First-principles data

At the r2SCAN meta-GGA level, C3 Er2 Mo2 (C2/m) shows a volume-normalized absorption cross section of a small nanosphere in water (400–700 nm) of 19 μm²/μm³ and a volume-normalized absorption cross section of a small nanosphere in water (700–1350 nm) of 5.9 μm²/μm³. At the r2SCAN meta-GGA level, Ag4 Al3 (P-1) shows a formation energy from the elements of 0.0 eV atom⁻¹. At the r2SCAN meta-GGA level, La1 Ni3 Y6 (Cmc2_1) shows a La 5d PDOS at E_F (states/eV/La atom) of 0.77, a La 4f PDOS at E_F (states/eV/La atom) of 0.12, an Y 4d PDOS at E_F (states/eV/Y atom) of 0.75 and a Ni 3d PDOS at E_F (states/eV/Ni atom) of 0.30. At the r2SCAN meta-GGA level, Ba1 Ca6 O17 P4 (R-3m) shows an incompressibility of 99 GPa.